compound & space group & method & result \\
\hline
orthorhombic SnRb2BrCl3I2 & Fmm2 & SevenNet-0 (machine-learned potential) & maximum zone-centre vibrational frequency of the computational cell 263.3 cm-1 \\
orthorhombic SnBaO3 & Imma & r²SCAN & maximum zone-centre vibrational frequency of the computational cell 754.0 cm-1 \\
Cs2RbKCl2F2 & P2/m & PET-MAD-S 1.6+D3(BJ) (machine-learned potential) & maximum zone-centre vibrational frequency of the computational cell 218.5 cm-1 \\
La2VAsO8 & I-4m2 & r²SCAN & maximum zone-centre vibrational frequency of the computational cell 885.3 cm-1; mixing energy relative to LaVO4 and LaAsO4 in the I41/amd structure -0.493 meV per atom \\
CaZnW2O8 & I-4 & vdW-DF-cx & maximum zone-centre vibrational frequency of the computational cell 890.1 cm-1 \\
cubic Al8Hg3Cu & Pm-3m & GGA-PBEsol & maximum zone-centre vibrational frequency of the computational cell 327.1 cm-1 \\
orthorhombic AgCu3Cs4 & Pmm2 & r²SCAN & maximum zone-centre vibrational frequency of the computational cell 214.8 cm-1 \\
tetragonal Mg2OS & I-42d & HISS & maximum zone-centre vibrational frequency of the computational cell 504.4 cm-1 \\